DFT results

InAgLaSr (space group F-43m, cubic), (1 1 0)-oriented surface, film thickness 5.5 Å by HSEsol+SOC → workfunction 2.96 eV
MnYC2 (space group P63/mmc, hexagonal), (11-20)-oriented surface, film thickness 8.4 Å by hybrid DFT (HSE06) (remark: doubtful) → workfunction 2.75 eV
Co4Ir (space group I4/mmm, tetragonal), (0 0 1)-oriented surface, film thickness 8.5 Å by DFT (PBEsol) → workfunction 4.53 eV
Co2RuTa (space group I4/mmm, tetragonal), (1 0 0)-oriented surface, film thickness 7.4 Å by DFT (PBEsol) → workfunction 4.56 eV
Co6TaGe6 (space group P6/mmm, hexagonal), (10-11)-oriented surface, film thickness 11.2 Å by DFT (r2SCAN) → workfunction 4.94 eV
AuPd2Sc3Mg3 (space group P-62m, hexagonal), (10-10)-oriented surface, film thickness 12.4 Å by HSE12 → workfunction 3.51 eV
In2Ti3, (10-11)-oriented slab, ~8 Å thick ({411} of the parent cubic lattice) by PBEsol+SOC → workfunction 4.18 eV
ZnCuHf (space group P-6m2, hexagonal), (11-20)-oriented surface, film thickness 10.7 Å by hybrid DFT (HSE06) → workfunction 4.38 eV